Computed values

[N12-SX] YInSe₃ (yttrium indium selenide) [No. 156]: mean electron effective mass = 0.19 electron masses
[GGA-PBEsol] Li4TaNbV2S8 [Imm2] (remark: doubtful: it relaxed to a cell whose proportions differ from the given one's by over 8%): mean electron effective mass = 0.87 electron masses
[GGA-PBEsol] Al4PAsSb2 [Amm2]: mean electron effective mass = 0.16 electron masses
[HISS] ZnTa2O6 [Imm2] (remark: doubtful): mean electron effective mass = 0.83 electron masses
[HSE] BeZn₃Te₃S [No. 160]: mean electron effective mass = 0.26 electron masses
[r²SCAN] Hg3Mg6Se4S2Te3 [Cm]: mean electron effective mass = 0.13 electron masses
[GGA-PBEsol] CsSnSbBr₆ [No. 149]: mean electron effective mass = 0.64 electron masses
[HSE] Y2O3 [C2/m]: mean electron effective mass = 0.76 electron masses
[SG4] Ca₅MgTe₅S [No. 8] (remark: doubtful): mean electron effective mass = 0.37 electron masses
[PBEsol+D3] K3Ag3As2 [R-3m]: mean electron effective mass = 0.21 electron masses
[GFN1-xTB (tight binding)] B₄AsP₃ [No. 215]: mean electron effective mass = 0.44 electron masses
[GGA-PBEsol] Ca₄Pb₆As₆O₂₄BrCl [No. 147]: mean electron effective mass = 1.00 electron masses
[r²SCAN] Mg3HfZr2N6 [C2/m] (remark: doubtful): mean electron effective mass = 0.37 electron masses
[LDA] MgSn₄ZnO₆ (magnesium tin zinc oxide) [No. 8], 2D sheet, N = 2 layers: mean electron effective mass = 0.96 electron masses
[r²SCAN+rVV10] Ni₂V₂O₇ (nickel vanadium oxide) [No. 15] (remark: not the ground state): mean electron effective mass = 2.06 electron masses
[TASK] Cu2SnCl6 [R3]: mean electron effective mass = 0.77 electron masses